## Mg₁₆C₁₆GeN₃₁ (R3m)
HISS results
theoretical width of the largest electronic gap close to E_F: 2.684 eV
theoretical highest occupied to lowest unoccupied eigenvalue gap: 0.000 eV
largest local spin magnetic moment μ_spin: 0.101 Bohr magnetons

## Au₄Cu₂Zn₃ (C2/m)
GGA-PBEsol results
volume: 14.7 Å³/atom

## SrPdAuAs₂ (P4/nmm)
r²SCAN results
unit-cell parameter a: 4.513 Å
c: 10.28 Å
mass density: 8.582 g/cm³
average nearest-neighbor distance: 2.717 Å
minimum distance between any two atoms: 2.480 Å

## ScPt₅Zn₄ (P4/mmm), (110) surface plane, slab thickness = 8.2 Å
vdW-DF-C09 results
WF: 4.30 eV